r2SCAN predicts that an O atom (bonded to 1 In, 1 Ga and 1 Zn; 3.54 Å from the defect) at an O vacancy holding one H (charge +1; as H on metal; the missing O was bonded to 2 In, 1 Ga and 1 Zn; nearest metals Ga at 1.8 Å, Zn at 2.2 Å, In at 2.6 Å, In at 2.8 Å and Ga at 3.3 Å) in amorphous InGaZnO4 (cooled at 270 K/ps) (remark: not checked against measurements; a learned potential made the glass; without the cell's charged background, about 0.2 eV higher per unit of positive charge; with the core hole its sign may differ) has an initial-state contribution to the O 1s binding energy shift from the average over O atoms in the defect-free film of 0.24 eV and an initial-state O 1s core-level binding energy shift relative to the same atom in the defect-free structure of 0.23 eV. r2SCAN gives an O atom (bonded to 2 In, 1 Ga and 1 Zn; 3.52 Å from the defect) at interstitial H (charge +1; as a hydroxyl; nearest metals In at 2.5 Å, In at 2.7 Å, Ga at 3.0 Å, In at 3.2 Å and In at 3.3 Å) in a-InGaZnO (In:Ga:Zn = 1:4:1) (remark: not checked against measurements; a learned potential made the glass; without the cell's charged background, about 0.2 eV higher per unit of positive charge; with the core hole its sign may differ) an initial-state contribution to the O 1s binding energy shift from the average over O atoms in the defect-free film of 0.29 eV and an initial-state O 1s core-level binding energy shift relative to the same atom in the defect-free structure of 0.06 eV. r2SCAN predicts that an O atom (bonded to 3 Zn; 2.77 Å from the defect) at interstitial H (charge +1; as a hydroxyl; nearest metals Zn at 2.3 Å, Zn at 2.4 Å, Zn at 2.5 Å, Zn at 2.7 Å and Zn at 3.0 Å) in amorphous Ga-Zn oxide (Ga:Zn = 1:5) (remark: not checked against measurements; a learned potential made the glass; without the cell's charged background, about 0.2 eV higher per unit of positive charge; with the core hole its sign may differ) has an initial-state contribution to the O 1s binding energy shift from the average over O atoms in the defect-free film of -0.89 eV and an initial-state O 1s core-level binding energy shift relative to the same atom in the defect-free structure of 0.05 eV. r2SCAN predicts that an O atom (bonded to 1 In and 2 Zn; to 2 In and 2 Zn without the defect; 2.61 Å from the defect) at an O vacancy holding one H (charge -1; as H on metal; the missing O was bonded to 4 In; nearest metals In at 1.7 Å, In at 2.2 Å, In at 2.3 Å, In at 2.6 Å and In at 3.7 Å) in a-InGaZnO (In:Ga:Zn = 5:1:6) (remark: not checked against measurements; a learned potential made the glass; it may ionize in a larger cell; metals trap two of the electrons, and in HSE06 such forms are almost never as stable as charge +1; without the cell's charged background, about 0.2 eV higher per unit of positive charge; with the core hole its sign may differ) has an initial-state contribution to the O 1s binding energy shift from the average over O atoms in the defect-free film of -0.10 eV and an initial-state O 1s core-level binding energy shift relative to the same atom in the defect-free structure of -0.20 eV. r2SCAN gives an O atom (bonded to 4 In; 2.67 Å from the defect) at interstitial H (charge -1; as H on metal; nearest metals In at 1.8 Å, Zn at 2.0 Å, In at 2.8 Å, In at 2.9 Å and Ga at 2.9 Å) in a-InGaZnO (In:Ga:Zn = 2:1:1) (remark: not checked against measurements; a learned potential made the glass; usually not the lowest form at this charge; without the cell's charged background, about 0.2 eV higher per unit of positive charge; with the core hole its sign may differ) an initial-state contribution to the O 1s binding energy shift from the average over O atoms in the defect-free film of -0.17 eV and an initial-state O 1s core-level binding energy shift relative to the same atom in the defect-free structure of -0.17 eV. r2SCAN predicts that an O atom (neighbours Zn at 1.98 Å (which has 4 O), Zn at 2.00 Å (4 O), Zn at 2.06 Å (4 O), In at 2.17 Å (5 O); 2.73 Å from the defect) at an O vacancy (charge 0; the missing O was bonded to 3 In; nearest metals In at 1.8 Å, In at 1.9 Å, In at 2.7 Å, Zn at 3.0 Å and Zn at 3.3 Å) in amorphous InZnO_x (In/Zn = 1/1) (remark: not checked against measurements; a learned potential made the glass; with the core hole its sign may differ) has an initial-state contribution to the O 1s binding energy shift from the average over O atoms in the defect-free film of 0.22 eV and an initial-state O 1s core-level binding energy shift relative to the same atom in the defect-free structure of 0.25 eV. r2SCAN gives an O atom (of a hydroxyl; neighbours Ga at 1.90 Å (which has 4 O), Zn at 1.99 Å (4 O), Zn at 2.19 Å (4 O); H at 1.005 Å; 1.01 Å from the defect) at interstitial H (charge -1; as a hydroxyl; nearest metals Ga at 2.4 Å, Zn at 2.4 Å, Ga at 2.7 Å, Ga at 2.9 Å and Ga at 2.9 Å) in amorphous GaZnO_x (Ga/Zn = 2/1) (remark: not checked against measurements; a learned potential made the glass; metals trap two of the electrons, and in HSE06 such forms are almost never as stable as charge +1; includes a lasting rearrangement of the glass; without the cell's charged background, about 0.2 eV higher per unit of positive charge; with the core hole its sign may differ) an initial-state contribution to the O 1s binding energy shift from the average over O atoms in the defect-free film of 1.10 eV and an initial-state O 1s core-level binding energy shift relative to the same atom in the defect-free structure of 1.92 eV. r2SCAN predicts that an O atom (neighbours Ga at 1.82 Å (which has 4 O), In at 2.13 Å (5 O), In at 2.15 Å (6 O)) in amorphous InGaO_x (In/Ga = 1/2) (no defects, quench #2) (remark: not checked against measurements; a learned potential made the glass) has an initial-state contribution to the O 1s binding energy shift from the average over O atoms in the defect-free film of -0.11 eV. r2SCAN gives an O atom (bonded to 3 In; 2.64 Å from the defect) at interstitial H (charge -1; as H on metal; nearest metals In at 1.8 Å, In at 2.1 Å, Zn at 2.3 Å, In at 3.2 Å and In at 3.3 Å) in a-InGaZnO (In:Ga:Zn = 5:1:3) (remark: not checked against measurements; a learned potential made the glass; usually not the lowest form at this charge; includes a lasting rearrangement of the glass; without the cell's charged background, about 0.2 eV higher per unit of positive charge; with the core hole its sign may differ) an initial-state contribution to the O 1s binding energy shift from the average over O atoms in the defect-free film of -0.41 eV and an initial-state O 1s core-level binding energy shift relative to the same atom in the defect-free structure of -0.02 eV. r2SCAN gives an O atom (bonded to 2 In and 1 Ga; 2.85 Å from the defect) at an O vacancy holding one H (charge +1; as H on metal; the missing O was bonded to 1 In and 2 Ga; nearest metals Ga at 1.8 Å, In at 2.3 Å, Ga at 2.7 Å, In at 3.6 Å and In at 3.6 Å) in a-InGaZnO (In:Ga:Zn = 4:1:1) (remark: not checked against measurements; a learned potential made the glass; without the cell's charged background, about 0.2 eV higher per unit of positive charge; with the core hole its sign may differ) an initial-state contribution to the O 1s binding energy shift from the average over O atoms in the defect-free film of -0.33 eV and an initial-state O 1s core-level binding energy shift relative to the same atom in the defect-free structure of 0.11 eV. r2SCAN gives an O atom (bonded to 1 In and 3 Zn; 2.67 Å from the defect) at an O vacancy holding two H (charge 0; as two H on metals; the missing O was bonded to 1 In and 3 Zn; nearest metals Zn at 1.9 Å, Zn at 2.1 Å, In at 2.1 Å, Zn at 2.8 Å and Zn at 3.3 Å) in a-InGaZnO (In:Ga:Zn = 3:1:1) (remark: not checked against measurements; a learned potential made the glass; with the core hole its sign may differ) an initial-state contribution to the O 1s binding energy shift from the average over O atoms in the defect-free film of 0.02 eV and an initial-state O 1s core-level binding energy shift relative to the same atom in the defect-free structure of 0.20 eV. PBEsol on HSE06 geometries gives the model's only O atom bonded to five Hf in the amorphous HfO2 in a stack of HfO2/SiO2 on Si(001) (model 2) (remark: atoms' shifts narrowly missed their lab check; one small model of the interface; includes this model's interface dipole) an initial-state O 1s binding-energy shift (relative to the mean line inside the amorphous SiO2 on the channel's upper face) of -0.73 eV. r2SCAN gives an O atom (bonded to 1 In and 2 Ga; 3.63 Å from the defect) at interstitial H (charge -1; as a hydroxyl; nearest metals Ga at 2.3 Å, Zn at 2.5 Å, Ga at 2.8 Å, Zn at 2.8 Å and Ga at 2.9 Å) in a-InGaZnO (In:Ga:Zn = 1:3:2) (remark: not checked against measurements; a learned potential made the glass; metals trap two of the electrons, and in HSE06 such forms are almost never as stable as charge +1; without the cell's charged background, about 0.2 eV higher per unit of positive charge; with the core hole its sign may differ) an initial-state contribution to the O 1s binding energy shift from the average over O atoms in the defect-free film of 0.51 eV and an initial-state O 1s core-level binding energy shift relative to the same atom in the defect-free structure of 0.34 eV. r2SCAN predicts that an O atom (bonded to 3 In; 3.92 Å from the defect) at interstitial H (charge +1; as a hydroxyl; nearest metals In at 2.4 Å, Ga at 2.7 Å, In at 2.7 Å, In at 2.8 Å and In at 2.9 Å) in amorphous InGaO_x (In/Ga = 3/1) (remark: not checked against measurements; a learned potential made the glass; without the cell's charged background, about 0.2 eV higher per unit of positive charge; with the core hole its sign may differ) has an initial-state contribution to the O 1s binding energy shift from the average over O atoms in the defect-free film of -0.14 eV and an initial-state O 1s core-level binding energy shift relative to the same atom in the defect-free structure of 0.16 eV. r2SCAN gives an O atom (bonded to 3 Zn; 2.72 Å from the defect) at interstitial H (charge +1; as a hydroxyl; nearest metals Zn at 2.3 Å, In at 2.7 Å, Zn at 2.7 Å, Zn at 2.8 Å and In at 2.8 Å) in amorphous In-Zn oxide (In:Zn = 1:3) (remark: not checked against measurements; a learned potential made the glass; without the cell's charged background, about 0.2 eV higher per unit of positive charge; with the core hole its sign may differ) an initial-state contribution to the O 1s binding energy shift from the average over O atoms in the defect-free film of -0.58 eV and an initial-state O 1s core-level binding energy shift relative to the same atom in the defect-free structure of 0.18 eV. r2SCAN gives an O atom (bonded to 1 Ga and 3 Zn; 3.16 Å from the defect) at an O vacancy (charge +2; the missing O was bonded to 2 Ga and 1 Zn; nearest metals Zn at 2.6 Å, Ga at 3.0 Å, Zn at 3.1 Å, Ga at 3.1 Å and In at 3.1 Å) in a-InGaZnO (In:Ga:Zn = 1:1:4) (remark: not checked against measurements; a learned potential made the glass; includes a lasting rearrangement of the glass; without the cell's charged background, about 0.2 eV higher per unit of positive charge; with the core hole its sign may differ) an initial-state contribution to the O 1s binding energy shift from the average over O atoms in the defect-free film of 0.21 eV and an initial-state O 1s core-level binding energy shift relative to the same atom in the defect-free structure of -0.05 eV. r2SCAN gives an O atom (neighbours Ga at 1.79 Å (which has 4 O), Zn at 1.89 Å (4 O), Zn at 1.97 Å (5 O)) in a-InGaZnO (In:Ga:Zn = 1:3:6) (no defects, quench #2) (remark: not checked against measurements; a learned potential made the glass) an initial-state contribution to the O 1s binding energy shift from the average over O atoms in the defect-free film of -0.19 eV. r2SCAN predicts that an O atom (bonded to 2 In and 1 Ga; 2.88 Å from the defect) at an O vacancy holding two H (charge +2; as one H on metal and a hydroxyl; the missing O was bonded to 1 In and 2 Ga; nearest metals In at 2.0 Å, Ga at 2.2 Å, Ga at 2.2 Å, Ga at 3.2 Å and In at 3.3 Å) in amorphous In-Ga oxide (In:Ga = 1:1) (remark: not checked against measurements; a learned potential made the glass; the structure isn't a minimum in HSE06; without the cell's charged background, about 0.2 eV higher per unit of positive charge; with the core hole its sign may differ) has an initial-state contribution to the O 1s binding energy shift from the average over O atoms in the defect-free film of 0.40 eV and an initial-state O 1s core-level binding energy shift relative to the same atom in the defect-free structure of 0.11 eV. r2SCAN predicts that an O atom (bonded to 3 In and 1 Ga; 3.03 Å from the defect) at interstitial H (charge -1; as H on metal; nearest metals In at 1.9 Å, In at 2.2 Å, In at 2.6 Å, In at 3.2 Å and In at 3.3 Å) in amorphous In-Ga-Zn oxide (In:Ga:Zn = 10:1:1) (remark: not checked against measurements; a learned potential made the glass; usually not the lowest form at this charge; without the cell's charged background, about 0.2 eV higher per unit of positive charge; with the core hole its sign may differ) has an initial-state contribution to the O 1s binding energy shift from the average over O atoms in the defect-free film of 0.11 eV and an initial-state O 1s core-level binding energy shift relative to the same atom in the defect-free structure of -0.07 eV.